[HSE06 ΔSCF on r²SCAN+rVV10 geometries] low-cristobalite SiO2 (101) facet terminated by single silanols at 4.9/nm², Zr atom (in a molecule with no bond to the surface; bonded to 4 N) of intact adsorbed Zr(NMe2)4, θ = 0.61 nm⁻² (remark: its lab check passed, but had no case like this; its calibration, in a metal, may not carry over; at best metastable, as a reacted form is lower; less sure for a transition metal in a compound): core-level Zr 3d5/2 binding energy (from the vacuum level of the adsorbate-free surface, calibrated to one measured line) = 186.04 eV